When an O atom (bonded to 1 In and 2 Zn at 1.89 to 2.08 Å) in amorphous InGaZnO4 (cooled at 270 K/ps) (defect-free, quenched sample 6) is calculated with HSE06 on r2SCAN geometries (remark: such values missed their lab check; a learned potential made the glass), the ¹⁷O C_Q is 4.69 MHz.
We ran HSE06 on r2SCAN geometries on an O atom (neighbours Zn at 2.01 Å (which has 4 O), In at 2.08 Å (5 O), In at 2.09 Å (5 O); 2.56 Å from the defect) at an O vacancy holding one H (charge +1; as H on metal; the missing O was bonded to 1 In and 2 Ga; nearest metals Ga at 1.8 Å, In at 2.0 Å, Ga at 2.7 Å, Zn at 3.2 Å and In at 3.3 Å) in amorphous mixed oxide of indium, gallium and zinc in the atomic proportions 2:1:1 (remark: such values missed their lab check; a learned potential made the glass) and found that its ¹⁷O C_Q is 3.84 MHz and its EFG tensor asymmetry is 0.69.
We ran LAK on r2SCAN geometries on an O atom (bonded to 4 In; 2.97 Å from the defect) at an O vacancy holding one H (charge +1; as H on metal; the missing O was bonded to 2 In and 2 Ga; nearest metals Ga at 2.0 Å, In at 2.1 Å, Ga at 2.3 Å, In at 2.7 Å and Ga at 3.3 Å) in amorphous In-Ga oxide (In:Ga = 3:1) (remark: such values missed their lab check; a learned potential made the glass) and found that its ¹⁷O C_Q is -1.36 MHz.